Computed values

orthorhombic Ag$_2$In$_3$Bi (1 1 0) surface in No. 42, 4.9 Å film; r2SCAN; near-Fermi-level density of states (DOS, window half-width ≈ 0.2 eV): 0.385 states/eV per atom
hexagonal Nb$_7$Ru$_6$B$_8$ in No. 175, substitutional P on the B site (6-fold site), 1 in 16; r2SCAN; near-Fermi-level density of states (DOS, window half-width ≈ 0.4 eV): 0.425 states/eV per atom